With r2SCAN+D3, we obtain for Na2LuSbTe4 (space group #10) an average volume per atom of 30.4 Å³ per atom.

With r2SCAN+rVV10, we obtain for ordered K2Cd0.5Zn0.5S2 (space group #82) an average volume per atom of 25.8 Å³ per atom.

Calculations on Cs4KAgAs2 (space group #194) with r2SCAN+rVV10 yield an average volume per atom of 41.3 Å³ per atom.

Calculations on NaCuAl2O4 (space group P-3m1) with r2SCAN yield an average volume per atom of 9.7 Å³ per atom.

With r2SCAN+rVV10, we obtain for CsAg4BaTe4 (space group #123) an average volume per atom of 30.2 Å³ per atom.

Calculations on Cs2ZnPb (space group #63) with r2SCAN+rVV10 yield an average volume per atom of 43.4 Å³ per atom.

Calculations on Th3B2C3 (space group #10) with r2SCAN yield an average volume per atom of 16.2 Å³ per atom.

Calculations on KCu2ClF5 (space group #9) with r2SCAN+rVV10 yield an average volume per atom of 15.8 Å³ per atom.

With r2SCAN+rVV10, we obtain for BrF2 (space group #5) an average volume per atom of 19.2 Å³ per atom.

Calculations on BaSi3 (space group #139) with PBE yield an average volume per atom of 22.1 Å³ per atom.

Calculations on BaB2C4 (space group #38) with r2SCAN yield an average volume per atom of 13.4 Å³ per atom.

With r2SCAN+rVV10, we obtain for NaPbF3 (space group #161) an average volume per atom of 15.3 Å³ per atom.

With r2SCAN, we obtain for TiRhP (space group #216) an average volume per atom of 15.6 Å³ per atom.

Calculations on Li4Ge7O16 (space group #10) with r2SCAN yield an average volume per atom of 10.0 Å³ per atom.

With r2SCAN+U, we obtain for TaVF7 (space group R3) an average volume per atom of 13.4 Å³ per atom.

Calculations on LuHO (lutetium oxyhydride) (space group #129) with r2SCAN+rVV10 yield an average volume per atom of 12.1 Å³ per atom.